DFT results

| crystal | symmetry | case | method | remark | energy of substitution [eV] |
|---|---|---|---|---|---|
| W2SSe3 | P3m1 | Cl substituting for Se (site 2 of 3), 1 in 12 | PBE | doubtful: it includes the strain energy of another functional's geometry | 1.21 |
| magnesia | - | antimony substituting for magnesium, site fraction 1/16 | PBEsol | - | 8.47 |
| Nb2TaN3 | P-6m2, no. 187 | bismuth substituting for niobium, +1.5% (0001) epitaxial strain, dopant fraction 1/8 | PBEsol | - | 6.65 |
| TiNbAlC | P-6m2 | Ge substituting for Al (next to 6 Al and 6 Ti), 1 in 8 | PBEsol | - | -0.52 |
| Mg6As2BiSb | Fmm2, no. 42 | silicon substituting for arsenic, site fraction 1/10 | PET-OMat-S+D3(BJ) (machine-learned potential) | - | 1.51 |
| GaInSSe | Cm, no. 8 | chlorine substituting for sulfur, site fraction 1/9 | SevenNet-l3i5+D3(BJ) (machine-learned potential) | doubtful: it relaxed to a cell whose proportions differ from the given one's by over 8% | -0.37 |
| ordered MoS0.5Se1.5 | P3m1, no. 156 | bismuth substituting for molybdenum (next to 6 Se), site fraction 1/8 | LDA | doubtful: it includes the strain energy of another functional's geometry | 5.72 |
| HfZrSi2O8 | I-4 | N substituting for O (site 1 of 2), 1 in 16 | r2SCAN | doubtful: it includes the strain energy of another functional's geometry | 5.02 |
| Al2Ga2InAs5 | Cm, no. 8 | silicon substituting for gallium (site 1 of 2), site fraction 1/6 | PET-MAD-S 1.6 (machine-learned potential) | - | 0.93 |
| ThOs2B2 | Fddd | La substituting for Th, 1 in 6 | PBEsol | - | 0.26 |
| ordered Hf0.5Ti0.5Si2 | P2/c, no. 13 | niobium substituting for titanium, site fraction 1/4 | PBE | - | -0.13 |
| gallium(II) selenide | - | zinc substituting for gallium in a sheet, site fraction 1/18 | PBEsol | - | 0.97 |